ordered GaSe0.875S0.125 in P3m1, neutral Se vacancy (site 4 of 7), 48-atom host supercell, chemical potentials taken from the elemental phases
functional: PBE+D4
remark: doubtful: it includes the strain energy of another functional's geometry
formation energy: 2.85 eV

SrInAl2Sb in P3m1
functional: DFT (PBE)
density of states within about 0.2 eV of the Fermi level: 0.312 states/eV per atom